Computed values

rev-vdW-DF2//r2SCAN+rVV10 run on Ta(NtBu)(NMe2)3 adsorbed on α-cristobalite SiO2(101) with 4.9 single silanols per nm², coverage 0.61 per nm², intact (remark: the same calculation in r2SCAN+rVV10 missed its lab check; at best metastable, as a reacted form is lower in r2SCAN+rVV10) finished: adsorption energy (negative if bound) = -1.05 eV